monoclinic hafnium(IV) oxide (space group P2_1/c), O monovacancy, charge -2, spin 1, on the O site with 4 Hf at a mean 2.20 Å, about C1 symmetry, nucleus: O with 4 Hf at 2.11 to 2.25 Å, 4.53 Å from the atom with the most spin
functional: PBEsol on HSE06 geometries
remark: the ground state is unsure
isotropic ¹⁷O HFCC: -0.75 MHz
axial component of the ¹⁷O hyperfine tensor, (A∥ − A_iso)/2: -1.43 MHz
e²qQ/h for ¹⁷O: 0.45 MHz
integrated spin magnetization in the atom's Voronoi volume: 0.038 electrons

reaction CH3CH2CH* → CH3CH2C* + H* on Si-terminated ZrSi2(021) (axes c < a < b)
functional: RPBE//rev-vdW-DF2
intrinsic activation energy of the surface step, from the adsorbed reactant: 0.86 eV

cubic cobalt disilicide (space group Fm-3m), freestanding 0.71-nm-thick (100)-oriented thin film, 5 atomic layers, both faces Si-terminated, with 7.1 H atoms/nm² adsorbed in an ordered layer on the top face
functional: PBEsol on rescaled r²SCAN geometries
DOS(EF) normalised by the number of atoms in the conductor: 0.321 states/(eV atom)

orthorhombic Sn5Ba3 (space group Cmcm), r2SCAN structure, axes b < a < c
functional: r²SCAN + SOC + Boltzmann transport with a constant mean free path
remark: the same calculation in r2SCAN missed its lab check
effective carrier density derived from the magnitude of the averaged Hall coefficient at 295 K: 1.50 ×10²² cm⁻³
Hall mobility μH at 295 K per nanometer of mean free path: 0.980 cm² V⁻¹ s⁻¹

gaseous BCl(OMe), name: chloro(methoxo)boron
functional: PBE0-D3(BJ)//ωB97X-D3(BJ)
remark: not checked against measurements
ionization energy without geometry relaxation: 8.44 eV
AIE: 6.67 eV
electron affinity (vertical): 0.29 eV
EA (adiabatic): 0.75 eV
vertical detachment energy (VDE) of the anion: 1.43 eV

hexagonal boron nitride, Li dopant on a B site
functional: HSE06 hybrid DFT
zero-phonon line for electron capture in charge state 0: 3.03 eV
Franck–Condon shift for electron capture at charge 0: 0.58 eV
mean phonon energy Eph for capture of an electron by the 0 charge state: 114 meV
lower bound on the Huang–Rhys factor S for electron capture in charge state 0: 5.1
configuration-coordinate crossing-point barrier for electron capture by the 0 charge state: 2.56 eV
emission peak energy for radiative electron capture in charge state 0: 2.44 eV

single gas-phase pair of neutral Cl and Ar atoms, lowest electronic state found
functional: scalar-relativistic r²SCAN
energy of the highest occupied orbital at an internuclear distance of 1 Å: -2.32 eV
energy of the highest occupied orbital at an internuclear distance of 1.1 Å: -2.29 eV
energy of the highest occupied orbital at an internuclear distance of 1.2 Å: -2.26 eV
energy of the highest occupied orbital at an internuclear distance of 1.3 Å: -2.24 eV
energy of the highest occupied orbital at an internuclear distance of 1.4 Å: -2.24 eV
energy of the highest occupied orbital at an internuclear distance of 1.5 Å: -2.01 eV

zinc-blende ZnS, P dopant on a S site, in its lowest form at each charge
functional: DD-r²SCAN
remark: not checked against measurements
(+/0) CTL above the VBM: 0.62 eV
linear pressure coefficient of ε(+1/0) − E_VBM: -87 meV/GPa
pressure dependence of the (+1/0) level depth below EC, d(EC − ET)/dP: 148 meV/GPa

α-Al2O3(0001) (hydroxylated, bridging OH: 15.3 nm⁻²), band of the O-H stretch of weakly hydrogen-bonded OH bonded to two Al (one mode per cell) at the reacting site after the step O-H* + HfI4 → O-HfI3* + HI, 1.4 nm² cell
functional: rev-vdW-DF2
remark: not checked against measurements; the product may have lower forms
IIR per cell (E ⊥ surface): 6.7 km/mol

Si44N62H26 supercell representing amorphous SiN:H with 20 at% H, reaction Si-H + H2S → Si-SH + H2 of one molecule with one Si-H bond, at one 1.48 Å bond picked for a low transition state, with the attacked Si bonded to 1 H and 3 N, and the leaving H to 1 Si
functional: PBE0-D3(BJ) on r²SCAN+rVV10 geometries
remark: the same calculation in r2SCAN+rVV10 missed its lab check on reaction energies; the glass is a bond-switching model; other bonds change too
reaction energy ΔE (from the isolated molecule and bare glass, byproduct released as gas, negative if favorable): -0.66 eV

bare C54-TiSi2(001) slab, reaction C4H10O3P* → C4H10O2P* + O* at a full inhibitor layer of butylphosphonic acid (bound by BuPO3H2 → PC4H10O3* + H*; 3.8 per nm²), 1.57 nm² cell
functional: optB88-vdW//r²SCAN+rVV10
remark: r2SCAN+rVV10 missed its lab check on layers' densities and losses; the products may lie far above their lowest places; the slab has a lower form
E_rxn, adsorbed final state: 0.29 eV

reaction NH3* + F* → NH2* + HF* on the Ir(211) surface
functional: harmonic transition-state theory on RPBE//rev-vdW-DF2
remark: a lower minimum lies just before the saddle
log10 of the forward rate constant in s⁻¹ at 200 °C, per site at unit coverages: 5.9
log10 of the forward rate constant in s⁻¹ at 300 °C, per site at unit coverages: 7.1
log10 of the forward rate constant in s⁻¹ at 400 °C, per site at unit coverages: 8.0

a-InGaZnO4, O atom (bonded to 1 In, 1 Ga and 2 Zn; 2.49 Å from the defect) at interstitial H (charge +1; as a hydroxyl; nearest metals Ga at 2.4 Å, Zn at 2.5 Å, Zn at 2.7 Å, Zn at 2.8 Å and Ga at 3.0 Å)
functional: LAK on r²SCAN geometries
remark: such values missed their lab check; a learned potential made the glass
¹⁷O quadrupole coupling constant (C_Q): -2.95 MHz

otherwise clean Si(001)-(2×1) with one subsurface C atom directly below the reaction site, reaction Cl* + H* → HCl(g) (recombinative desorption) at neighbouring atoms of two dimers in one row (Si-Cl and Si-H), 2.36 nm² cell
functional: r²SCAN+rVV10
remark: a bare dimer is flat rather than buckled in some state
TS distance between the Cl and H atoms that become bonded: 1.44 angstrom
TS bond length of the Si–H bond that is cleaved: 2.19 angstrom
TS bond length of the Si–Cl bond that is cleaved: 2.51 angstrom
lower bound on ν‡ (imaginary mode, absolute value): 242 cm-1

single gas-phase pair of neutral K and Ir atoms, lowest electronic state found, spin-unrestricted
functional: scalar-relativistic r²SCAN
expectation value of S² at a separation of 1.3 Å: 0.00
expectation value of S² at a separation of 1.4 Å: 0.00
expectation value of S² at a separation of 1.5 Å: 0.00
expectation value of S² at a separation of 1.6 Å: 0.00
expectation value of S² at a separation of 1.8 Å: 0.00
expectation value of S² at a separation of 2 Å: 2.02

NiAl (space group Pm-3m), Ta on Ni's site, rich limits set by the pure elements or spontaneous vacancies, ignoring other compounds
functional: PBEsol on r²SCAN geometries
remark: not checked against measurements
E_sol(Ta), Ni-rich, μ_Ta = E_bulk(Ta): 2.97 eV
E_sol(Ta), Al-rich, μ_Ta = E_bulk(Ta): 1.86 eV

single gas-phase pair of neutral Be and La atoms, lowest electronic state found, relative to the separate atoms
functional: scalar-relativistic ωB97M-V
remark: not checked against measurements
interaction energy at a separation of 1.5 Å: 6.986 eV
interaction energy at a separation of 1.6 Å: 4.903 eV
interaction energy at a separation of 1.8 Å: 2.507 eV
interaction energy at a separation of 2 Å: 0.808 eV
interaction energy at a separation of 2.2 Å: -0.032 eV
interaction energy at a separation of 2.4 Å: -0.396 eV

gas-phase negative ion formation via e⁻ + PbH3 → PbH2 + H⁻
functional: r²SCAN-D4//ωB97X-D3(BJ)
remark: not checked against measurements
Eth (thermochemical, 0 K): 0.76 eV

cubic indium monoarsenide (space group F-43m), 1/2[1-10](111) slip, in the shuffle set, with 10×10²⁰ free holes per cm³
functional: HSE06 on r²SCAN geometries
remark: not checked against measurements; the cell has little or no gap
unstable stacking fault energy γ_usf with relaxation only normal to the slip plane: 860 mJ/m²

gaseous Sn(acac), name: (acetylacetonato)tin
functional: ωB97M-V//ωB97X-D3(BJ)
weight of Sn-centered 5p orbitals in the vertical-ionization hole orbital: 90 %
weight of O-centered 2p orbitals in the vertical-ionization hole orbital: 5 %
root-mean-square radius of the orbital emptied on vertical ionisation: 2.0 angstrom

single Mo adatom on a pseudomorphic Pd monolayer on Mo(110)
functional: transition-state theory on PBEsol with r²SCAN+rVV10's prefactor
remark: not checked against measurements; functionals disagree on its spin; the added element's arrangement is assumed
Γ_hop per path in the easiest direction at 25 °C: 5.7 s⁻¹
Γ_hop per path in the easiest direction at 100 °C: 1200 s⁻¹
Γ_hop per path in the easiest direction at 250 °C: 580000 s⁻¹
Γ_hop per path in the easiest direction at 400 °C: 1.7e+07 s⁻¹

P substituting for Co at the coincidence interface of Si-terminated CoSi2(111) with Ru(0001), most stable site, one solute atom per 0.86 nm², matched at 7:13 surface cells, rotated by 5.2°, Ru strained by 2% and 2%
functional: r2SCAN meta-GGA
remark: an idealized interface, with no sites tried inside the Ru
nearest Ru neighbour distance from the P solute: 2.54 angstrom
nearest Si neighbour distance from the P solute: 2.64 angstrom
Bader charge of the phosphorus solute: -0.59 e
atomic volume of the P solute (Voronoi): 15.0 Å³

a-SiO2 functionalized with OH at 4.1 groups/nm², surface O atom (bonded to Si, and to Si of the adsorbate; 0.4 Å below the adsorbate-free surface's top heavy atom) beside the adsorbed product of the step O-H* + SiMe3(OEt) → O-SiMe2(OEt)* + CH4, coverage 0.69 per nm²
functional: PBEsol ΔSCF on r²SCAN+rVV10 geometries
remark: its lab check passed, but had no case like this; one small patch, and a learned potential made the glass; the surface is metastable, as it has a lower form; the product may have lower forms
O 1s XPS binding energy referred to the vacuum level of the surface before adsorption and calibrated to a single measured peak: 537.77 eV
ΔEB(O 1s) relative to the substrate line: -0.39 eV

monoclinic Hf0.5Zr0.5O2 (P21/c) alloyed with Si at 9.38% of the metal sites, stress-free, one quasi-random Zr15Hf14Si3O64 cell
functional: r²SCAN+rVV10
remark: not checked against measurements; the monoclinic phase is strongly distorted
shortest cell edge in the pseudocubic setting: 5.070 angstrom
middle pseudocubic lattice parameter: 5.092 angstrom
longest pseudocubic lattice parameter: 5.349 angstrom